Computed values

Compound, System, Functional, Remark, Result
amorphous HfO2 with 6.7 OH/nm², "(cyclopentadienyl)tris(dimethylamido)hafnium adsorbed on a full inhibitor layer of hexanethiol (bound by HexSH + OH* → C6H13S* + H2O; 4.2 per nm²), less one molecule per cell,, 1.19 nm² cell, gas at 10 Pa", transition-state theory on r2SCAN+rVV10, not checked against measurements; one patch of a glass that a learned potential made; the reference layer relaxed to a lower form; with estimated vibrations, "log10 of the equilibrium fractional coverage of the molecular (non-dissociated) precursor state at 250 °C, ignoring its reactions -7.4"
bare Ru(0001), "trichloro(cyclopentadienyl)hafnium adsorbed on a full inhibitor layer of butanethiol (bound by BuSH → C4H9S* + ½ H2; 5.7 per nm²), 1.57 nm² cell, gas at 10 Pa", transition-state theory on rev-vdW-DF2//r2SCAN+rVV10, not checked against measurements; with estimated vibrations, "log10 of the equilibrium fractional coverage of the molecular (non-dissociated) precursor state at 250 °C, ignoring its reactions -10.6"
a-Si3N4 slab terminated by NH2 (4.3 nm⁻²) and NH (4.3 nm⁻²), "tricarbonyl(trimethylenemethane)ruthenium adsorbed on a full inhibitor layer of hexafluoroacetylacetone (enol) (bound by Hhfac + NH2* → C5HO2F6* + NH3; 1.7 per nm²), 1.16 nm² cell, gas at 10 Pa", transition-state theory on optB88-vdW//r2SCAN+rVV10, not checked against measurements; one patch of a glass that a learned potential made; the slab has a lower form; with estimated vibrations, "log10 of the equilibrium fractional coverage of the molecular (non-dissociated) precursor state at 250 °C, ignoring its reactions -7.9"
hydroxylated m-ZrO2(-111) with 4.5 bridging OH/nm², "tetrakis(dimethylamido)hafnium adsorbed on a full inhibitor layer of ethanol (bound by EtOH + OH* → C2H5O* + H2O; 4.5 per nm²), less one molecule per cell,, 1.33 nm² cell, gas at 10 Pa", transition-state theory on rev-vdW-DF2//r2SCAN+rVV10, not checked against measurements; with estimated vibrations, "log10 of the equilibrium fractional coverage of the molecular (non-dissociated) precursor state at 250 °C, ignoring its reactions -11.2"
clean a-Al2O3 surface, "MoCl5 adsorbed, 1.11 nm² cell, gas at 10 Pa", transition-state theory on HSE06-D3(BJ)//r2SCAN+rVV10, not checked against measurements; one patch of a glass that a learned potential made; the adsorbed molecule has a nearly broken bond, "log10 of the equilibrium fractional coverage of the molecular (non-dissociated) precursor state at 250 °C, ignoring its reactions 0.0"
bare TiN(100) surface, "tetrakis(dimethylamido)zirconium adsorbed on a full inhibitor layer of bis(dimethylamino)dimethylsilane (bound by SiMe2(NMe2)2 → SiC4H12N* + C2H6N*; 1.1 per nm²), 1.78 nm² cell, gas at 10 Pa", transition-state theory on rev-vdW-DF2//r2SCAN+rVV10, not checked against measurements; with estimated vibrations, "log10 of the equilibrium fractional coverage of the molecular (non-dissociated) precursor state at 250 °C, ignoring its reactions -9.2"
pristine W(110), "dimethylbis(methylcyclopentadienyl)hafnium adsorbed, 1.13 nm² cell, gas at 10 Pa", transition-state theory on rev-vdW-DF2//r2SCAN+rVV10, this method missed its lab check on desorption; crowded by its periodic images; the adsorbed molecule has a nearly broken bond, "log10 of the equilibrium fractional coverage of the molecular (non-dissociated) precursor state at 250 °C, ignoring its reactions 0.0"
amorphous TiO2 with 4.1 OH/nm², "MoO2Cl2 adsorbed on a full inhibitor layer of aniline (bound by aniline + OH* → C6H6N* + H2O; 2.7 per nm²), 1.46 nm² cell, gas at 10 Pa", transition-state theory on HSE06-D3(BJ)//r2SCAN+rVV10, not checked against measurements; one patch of a glass that a learned potential made; with estimated vibrations, "log10 of the equilibrium fractional coverage of the molecular (non-dissociated) precursor state at 400 °C, ignoring its reactions -1.6"
amorphous SiO2 with 4.1 OH per nm², "bis(tert-butylimido)bis(dimethylamido)molybdenum adsorbed on a full inhibitor layer of trimethoxy(propyl)silane (bound by Si(nPr)(OMe)3 + H* → SiC5H13O2* + CH4O; 2.8 per nm²), 1.45 nm² cell, gas at 10 Pa", transition-state theory on optB88-vdW//r2SCAN+rVV10, not checked against measurements; one patch of a glass that a learned potential made; the slab has a lower form; with estimated vibrations, "log10 of the equilibrium fractional coverage of the molecular (non-dissociated) precursor state at 250 °C, ignoring its reactions -5.9"
"Si(100)-(2×1) with two H per dimer, one on each dimer atom", "trimethoxy(propyl)silane adsorbed, 1.18 nm² cell, gas at 10 Pa", transition-state theory on rev-vdW-DF2//r2SCAN+rVV10, not checked against measurements, "log10 of the equilibrium fractional coverage of the molecular (non-dissociated) precursor state at 250 °C, ignoring its reactions -9.8"
Cu2O(100) with 5.6 bridging OH/nm² (model of native copper oxide), "MoCl5 adsorbed on a full inhibitor layer of bis(dimethylamino)dimethylsilane (bound by SiMe2(NMe2)2 + H* → SiC4H12N* + C2H7N; 1.4 per nm²), less one molecule per cell,, 1.43 nm² cell, gas at 10 Pa", transition-state theory on r2SCAN+rVV10, not checked against measurements; with estimated vibrations, "log10 of the equilibrium fractional coverage of the molecular (non-dissociated) precursor state at 400 °C, ignoring its reactions 0.0"
pristine Cu(111), "SiH4 adsorbed, 0.88 nm² cell, gas at 10 Pa", transition-state theory on optB88-vdW//r2SCAN+rVV10, not checked against measurements, "log10 of the equilibrium fractional coverage of the molecular (non-dissociated) precursor state at 250 °C, ignoring its reactions -10.4"
amorphous InGaZnO4 with 6.9 OH/nm², "tricarbonyl(trimethylenemethane)ruthenium adsorbed on a full inhibitor layer of (dimethylamino)trimethylsilane (bound by SiMe3(NMe2) + H* → SiC3H9* + C2H7N; 3.4 per nm²), 1.16 nm² cell, gas at 10 Pa", transition-state theory on optB88-vdW//r2SCAN+rVV10, not checked against measurements; one patch of a glass that a learned potential made; the slab has a lower form; with estimated vibrations, "log10 of the equilibrium fractional coverage of the molecular (non-dissociated) precursor state at 250 °C, ignoring its reactions -9.1"
amorphous Ta2O5 with 4.7 OH/nm², "H2O adsorbed on a full inhibitor layer of (dimethylamino)trimethylsilane (bound by SiMe3(NMe2) + H* → SiC3H9* + C2H7N; 3.9 per nm²), 1.27 nm² cell, gas at 10 Pa", transition-state theory on optB88-vdW//r2SCAN+rVV10, r2SCAN+rVV10 missed its lab check on layers' densities and losses; one patch of a glass that a learned potential made; the slab has a lower form, "log10 of the equilibrium fractional coverage of the molecular (non-dissociated) precursor state at 250 °C, ignoring its reactions -5.7"
pristine Co(0001), "bis(ethylcyclopentadienyl)ruthenium adsorbed on a full inhibitor layer of butanal (bound by butanal → C4H7O* + ½ H2; 6.1 per nm²), 1.47 nm² cell, gas at 10 Pa", transition-state theory on optB88-vdW//r2SCAN+rVV10, not checked against measurements; with estimated vibrations, "log10 of the equilibrium fractional coverage of the molecular (non-dissociated) precursor state at 250 °C, ignoring its reactions -8.7"
Cl-terminated Si0.5Ge0.5(100)-(2×1) (one Cl per dimer atom), "SiH4 adsorbed, 1.22 nm² cell, gas at 10 Pa", transition-state theory on optB88-vdW//r2SCAN+rVV10, not checked against measurements; one random arrangement of the alloy, "log10 of the equilibrium fractional coverage of the molecular (non-dissociated) precursor state at 250 °C, ignoring its reactions -7.7"